Simulation summary

At the DFT (PBEsol) level, a Ru vacancy in a stack of amorphous SiO2 between Ru(0001) electrodes with 1.1 more O per nm² (in the electrode's outer plane at interface 1, at a site bonded to 1 O + 9 Ru, 10.5×10¹³ per cm²) (remark: one site in one model; not checked against measurements) shows a formation energy at the electrode's Fermi level (against hcp Ru) of 1.25 eV. According to HSE06 hybrid DFT, interstitial O in a metal/insulator/metal stack of amorphous Al2O3 between Mo(110) electrodes, with 6.2 more O per nm² (interface 1, 3.3 Å on the electrode side, density per area 8.9×10¹³ cm⁻²) (remark: one site in one model; not checked against measurements) has an E_f(E_F,electrode) relative to molecular O2 of -0.69 eV. At the HSE06 hybrid DFT level, the Al_Hf substitution in the TiN(001)/amorphous HfO2/TiN(001) sandwich containing 5.2 extra O per nm² (in a-HfO2, 9.4 Å from the outermost atomic plane of the electrode at interface 2, coordinated by 7 O, 8.6×10¹³ cm⁻²) (remark: one site in one model; includes a wider rearrangement of the stack; a hybrid's energy for a metal is a doubtful reference; not checked against measurements) shows a formation energy at the Fermi level of the electrode, with fcc Al and hcp Hf as reservoirs of 2.81 eV. According to LAK, Al on W's site in a stack of monoclinic HfO2(010) between W(110) electrodes (electrode surface layer at interface 1, local coordination 2×O + 8×W, areal concentration 9.4×10¹³ cm⁻²) (remark: one site in one model; includes another atom's leaving its site; includes a wider rearrangement of the stack; far spins add noise; not checked against measurements) has a formation energy at the electrode's Fermi level (against fcc Al and bcc W) of -1.16 eV. According to LAK, interstitial H in a stack of orthorhombic Hf0.5Zr0.5O2 between TiN(111) electrodes (8.0 Å from the electrode's outer plane at interface 1, in the orthorhombic Hf0.5Zr0.5O2, 6.3×10¹³ per cm²) (remark: one site in one model; includes a wider rearrangement of the stack; far spins add noise; only one void was searched; not checked against measurements) has an E_f(E_F,electrode) relative to molecular H2 of 0.36 eV. At the LAK level, Mo on Hf's site in a stack of monoclinic HfO2(010) between Mo(110) electrodes with 5.6 more O per nm² (in m-HfO2, 10.5 Å from the outermost atomic plane of the electrode at interface 2, coordinated by 7 O, 9.4×10¹³ cm⁻²) (remark: one site in one model; not checked against measurements) shows a formation energy at the electrode's Fermi level (against bcc Mo and hcp Hf) of 5.35 eV. At the LAK level, an nitrogen vacancy in an O-excess (4.8 nm⁻²) stack of amorphous HfO2 between TaN(001) electrodes (electrode surface layer at interface 1, local coordination 1×Hf + 5×Ta, areal concentration 8.0×10¹³ cm⁻²) (remark: one site in one model; includes a wider rearrangement of the stack; not checked against measurements) shows an E_f(E_F,electrode) relative to molecular N2 of 1.89 eV. At the r2SCAN meta-GGA level, an O vacancy in a stack of monoclinic ZrO2(010) between TiN(001) electrodes (9.9 Å from the electrode's outer plane at interface 2, in the monoclinic ZrO2, at a site bonded to 3 Zr, 9.2×10¹³ per cm²) (remark: one site in one model; not checked against measurements) shows an E_f(E_F,electrode) relative to molecular O2 of 6.49 eV, an O scavenging energy, site to pre-existing electrode N vacancy (negative if favorable) of 1.92 eV and a ΔE for O transfer from this site to the nearest interface (negative = exothermic) of 0.86 eV. According to DFT (PBEsol), the H_O substitution in the TiN(001)/amorphous SiO2/TiN(001) sandwich containing 1.7 extra O per nm² (2.0 Å from the terminating plane of the electrode at interface 1, local bonding 2 Si + 1 Ti, density per area 8.6×10¹³ cm⁻²) (remark: one site in one model; not checked against measurements) has a formation energy at the metal gate Fermi level, chemical potentials from H2 and O2 molecules of 4.96 eV. According to LAK, La on Hf's site in a stack of amorphous HfO2 and amorphous SiO2 between TiN(001) electrodes with 1.7 more O per nm² (2.9 Å from the electrode's outer plane at interface 1 (with the amorphous HfO2), at a site bonded to 1 N + 6 O, 8.6×10¹³ per cm²) (remark: one site in one model; includes a wider rearrangement of the stack; not checked against measurements) has a ΔE_f at the electrode Fermi energy (reference states: dhcp-La, hcp-Hf) of 0.99 eV. According to DFT (PBEsol), interstitial nitrogen in an amorphous Al2O3 stack between TiN(001) electrodes, enriched by 5.2 O per nm² (d = 1.0 Å from the electrode's outermost plane, interface 1, 8.6×10¹³ cm^-2) (remark: one site in one model; includes another atom's leaving its site; not checked against measurements) has an E_f(E_F,electrode) relative to molecular N2 of 1.34 eV. At the LAK level, interstitial O in a stack of monoclinic HfO2(010) between Pt(111) electrodes (2.9 Å inside the electrode from interface 1, 9.4×10¹³ per cm²) (remark: one site in one model; run without spin; not checked against measurements) shows an E_f(E_F,electrode) relative to molecular O2 of 1.26 eV.